First-principles data

La4NiPt5Mn2Si8 [Fmm2, #42] / HSE06 / density of states N(E) averaged over approximately EF ± 0.4 eV: 0.343 states/eV per atom / spin polarisation of the electronic states near the Fermi level: 1.51 % / max. atomic spin moment ms: 4.192 Bohr magnetons / mixing enthalpy with respect to P-4m2 La2Ni3MnSi4 and P-4m2 La2Pt3MnSi4: -7.986 meV atom⁻¹
Cr5Al (101) surface [P4/mmm, #123], d_slab = 8.2 Å / PBEsol (remark: doubtful) / net magnetization: 0.39 μB per atom
La2ZnVO6 [R-3], (11-20) surface, 8.4 Å film / PBEsol (remark: doubtful: the result may have an error that comes from the set-up or the analysis) / max. atomic spin moment ms: 0.874 Bohr magnetons
LaAu2Ag2 [I4/mmm, #139] / HSE06 / density of states N(E) averaged over approximately EF ± 0.2 eV: 0.328 states/eV per atom
Y4SiSeS2 [P2/m, #10], neutral vacant S site (Va_S) (site 1 of 2), 32-atom simulation cell, with respect to the elemental phases / r2SCAN / E_f: 5.00 eV
ordered Sc0.5In0.25Ga0.25N [Pmmm, #47], As-on-N substitution (As_N) (next to 2 Ga and 4 Sc), 1/16 substitution / DSH / theoretical maximum bandgap in the neighbourhood of the Fermi energy: 0.385 eV / theoretical energy of the lowest unoccupied state relative to the highest occupied state: 0.385 eV
TeS [C2, #5] / vdW-DF3-opt1 (remark: doubtful: it relaxed to a cell whose proportions differ from the given one's by over 8%) / modulus of rigidity (Hill average): 16.25 GPa / VRH-averaged elastic modulus E: 40.87 GPa / isotropic Poisson ratio (VRH): 0.258
La2Mn2O3Se2 (100) surface [I4/mmm, #139], d_slab = 4.0 Å / WC (remark: not the ground state) / net magnetization: 1.11 μB per atom